r2SCAN run on FeS2Cl5 (P1, no. 1) (remark: not an altermagnet) finished: current spin polarization along the optimal direction = 0.00 %, maximum altermagnetic spin splitting = 0.00 eV, avg. altermagnetic splitting ΔE_avg = 0.000 eV
r²SCAN+U run on CrTi2F9 (C2) (remark: not an altermagnet) finished: current spin polarization along the optimal direction = 0.00 %, maximum altermagnetic spin splitting = 0.00 eV, avg. altermagnetic splitting ΔE_avg = 0.000 eV
r2SCAN run on Mn3N (P6322) (remark: not an altermagnet) finished: current spin polarization along the optimal direction = 0.00 %, maximum altermagnetic spin splitting = 0.00 eV, avg. altermagnetic splitting ΔE_avg = 0.000 eV
r2SCAN run on MnFe4 (Fmmm) (remark: not an altermagnet) finished: current spin polarization along the optimal direction = 0.00 %, maximum altermagnetic spin splitting = 0.00 eV, avg. altermagnetic splitting ΔE_avg = 0.000 eV
r²SCAN+U run on wurtzite CoO (P63mc) (remark: not an altermagnet) finished: current spin polarization along the optimal direction = 0.00 %, maximum altermagnetic spin splitting = 0.00 eV, avg. altermagnetic splitting ΔE_avg = 0.000 eV
r²SCAN+U run on Y3VO6 (R-3) (remark: not an altermagnet) finished: current spin polarization along the optimal direction = 0.00 %, maximum altermagnetic spin splitting = 0.00 eV, avg. altermagnetic splitting ΔE_avg = 0.000 eV
r²SCAN+U run on Tl4Ni7(PO4)6 (Cm) (remark: not an altermagnet) finished: current spin polarization along the optimal direction = 0.00 %, maximum altermagnetic spin splitting = 0.00 eV, avg. altermagnetic splitting ΔE_avg = 0.000 eV
r2SCAN run on ZrCoGe (Pnma) finished: current spin polarization along the optimal direction = 17 %, maximum altermagnetic spin splitting = 0.42 eV, avg. altermagnetic splitting ΔE_avg = 0.044 eV, energy by which the lowest altermagnetic ordering is favored over its best non-AM competitor = 6.7 meV per magnetic atom
r2SCAN run on L12 Ni3Fe (remark: not an altermagnet) finished: current spin polarization along the optimal direction = 0.00 %, maximum altermagnetic spin splitting = 0.00 eV, avg. altermagnetic splitting ΔE_avg = 0.000 eV
r2SCAN run on Pd5Mn3 (Cmmm, no. 65) (remark: not an altermagnet) finished: current spin polarization along the optimal direction = 0.00 %, maximum altermagnetic spin splitting = 0.00 eV, avg. altermagnetic splitting ΔE_avg = 0.000 eV
r2SCAN run on spinel Fe2ZnO4 (Fd-3m, no. 227) (remark: not an altermagnet) finished: current spin polarization along the optimal direction = 0.00 %, maximum altermagnetic spin splitting = 0.00 eV, avg. altermagnetic splitting ΔE_avg = 0.000 eV
r2SCAN run on Al3FeY2 (R-3m, no. 166) (remark: not an altermagnet) finished: current spin polarization along the optimal direction = 0.00 %, maximum altermagnetic spin splitting = 0.00 eV, avg. altermagnetic splitting ΔE_avg = 0.000 eV
r²SCAN+U run on Ni6P7O24 (P21/m, no. 11) (remark: not an altermagnet) finished: current spin polarization along the optimal direction = 0.00 %, maximum altermagnetic spin splitting = 0.00 eV, avg. altermagnetic splitting ΔE_avg = 0.000 eV
r2SCAN run on FeSi2 (Fm-3m, no. 225) (remark: not an altermagnet) finished: current spin polarization along the optimal direction = 0.00 %, maximum altermagnetic spin splitting = 0.00 eV, avg. altermagnetic splitting ΔE_avg = 0.000 eV
r2SCAN run on Ga3Ni4Mn (R-3m, no. 166) (remark: not an altermagnet) finished: current spin polarization along the optimal direction = 0.00 %, maximum altermagnetic spin splitting = 0.00 eV, avg. altermagnetic splitting ΔE_avg = 0.000 eV
r²SCAN+U run on Co3TeO6 (C2/c, no. 15) (remark: not an altermagnet) finished: current spin polarization along the optimal direction = 0.00 %, maximum altermagnetic spin splitting = 0.00 eV, avg. altermagnetic splitting ΔE_avg = 0.000 eV
r²SCAN+U+rVV10 run on farringtonite-type Co3P2O8 (remark: not an altermagnet) finished: current spin polarization along the optimal direction = 0.00 %, maximum altermagnetic spin splitting = 0.00 eV, avg. altermagnetic splitting ΔE_avg = 0.000 eV
r²SCAN+U run on HfVF6 (Fm-3m) (remark: not an altermagnet) finished: current spin polarization along the optimal direction = 0.00 %, maximum altermagnetic spin splitting = 0.00 eV, avg. altermagnetic splitting ΔE_avg = 0.000 eV
r²SCAN+U run on momoiite (V2Mn3Si3O12) (remark: not an altermagnet) finished: current spin polarization along the optimal direction = 0.00 %, maximum altermagnetic spin splitting = 0.00 eV, avg. altermagnetic splitting ΔE_avg = 0.000 eV